Simulation summary

According to DFT (r2SCAN), Ti2VH6 [I4/mmm] has an average volume per atom of 7 Å³ per atom. At the r²SCAN+rVV10 level, Mg3SbAs [Pnma] shows an average volume per atom of 24 Å³ per atom. According to hybrid DFT (HSE06), NaPS3 [Cc] has an average volume per atom of 25 Å³ per atom. At the r²SCAN+rVV10 level, Ga2AgS3I [Cm] shows an average volume per atom of 24 Å³ per atom. According to DFT (r2SCAN), CdCu2O2 [P4_12_12] has an average volume per atom of 13 Å³ per atom. According to r²SCAN+U, TaCrSiO6 [P4_2nm] has an average volume per atom of 10 Å³ per atom. According to r²SCAN+rVV10, Zr3I5Cl [P2_1/m] has an average volume per atom of 31 Å³ per atom. At the r²SCAN+rVV10 level, Y3O3ICl2 [C2/m] shows an average volume per atom of 21 Å³ per atom. According to HSEsol, Zn3CuBS5 [P1] has an average volume per atom of 17 Å³ per atom. According to DFT (PBE), Mg3Li3Ge2Si [P-62m] has an average volume per atom of 18 Å³ per atom. At the r²SCAN+rVV10 level, WMgSr2O6 [I4/m] shows an average volume per atom of 12 Å³ per atom. According to DFT (r2SCAN), PbPdLa [P-62m] has an average volume per atom of 25 Å³ per atom. At the r²SCAN+U level, Fe5(OH)3F7 [P1] shows an average volume per atom of 11 Å³ per atom. According to r²SCAN+rVV10, Zr2ZnN2Cl4 [Pmm2] has an average volume per atom of 21 Å³ per atom. According to DFT (r2SCAN), Mg(BF4)Br [P42/ncm] has an average volume per atom of 16 Å³ per atom. According to DFT (r2SCAN), Sn2CdLi4S7 [Cc] has an average volume per atom of 23 Å³ per atom.